Calculated properties

[AM05] orthorhombic RbIn3I4 [Cmmm] (remark: without LO-TO splitting): highest phonon wavenumber at q = 0 (without LO–TO splitting) = 83 1/cm
[PET-MAD-S 1.6 (machine-learned potential)] tetragonal Rb2LiAuH6 [I4/mmm] (remark: without LO-TO splitting): highest phonon wavenumber at q = 0 (without LO–TO splitting) = 2128 1/cm
[PET-OMat-S (machine-learned potential)] tetragonal ZrCd2 [I41/amd] (remark: without LO-TO splitting): highest phonon wavenumber at q = 0 (without LO–TO splitting) = 186 1/cm
[PET-OMat-S (machine-learned potential)] tetragonal Nb8Re [I4/mmm] (remark: without LO-TO splitting): highest phonon wavenumber at q = 0 (without LO–TO splitting) = 212 1/cm
[PET-OMat-S (machine-learned potential)] cubic PuRu [Pm-3m], +2.4% [110] uniaxial strain (remark: without LO-TO splitting): highest phonon wavenumber at q = 0 (without LO–TO splitting) = 120 1/cm
[r2SCAN] ScInGaAlSe6 [R3] (remark: without LO-TO splitting): highest phonon wavenumber at q = 0 (without LO–TO splitting) = 325 1/cm
[MACE-MPA-0 (machine-learned potential)] tetragonal ScIrRu2 [P4/mmm] (remark: without LO-TO splitting): highest phonon wavenumber at q = 0 (without LO–TO splitting) = 230 1/cm
[PET-OMat-S (machine-learned potential)] triclinic Cu4ZnSn [P-1] (remark: without LO-TO splitting): highest phonon wavenumber at q = 0 (without LO–TO splitting) = 205 1/cm
[EAM (force field)] PdCu2Al3 [P4/mmm] (remark: doubtful: it relaxed to a cell whose proportions differ from the given one's by over 8%; without LO-TO splitting): highest phonon wavenumber at q = 0 (without LO–TO splitting) = 284 1/cm
[PET-MAD-S 1.6 (machine-learned potential)] rhombohedral WPd2Au [R-3m] (remark: without LO-TO splitting): highest phonon wavenumber at q = 0 (without LO–TO splitting) = 205 1/cm
[PBEsol] Hf8Si [I4/mmm] (remark: without LO-TO splitting): highest phonon wavenumber at q = 0 (without LO–TO splitting) = 241 1/cm
[PET-OMat-S (machine-learned potential)] trigonal V3FeAl2C2 [P3m1] (remark: without LO-TO splitting): highest phonon wavenumber at q = 0 (without LO–TO splitting) = 685 1/cm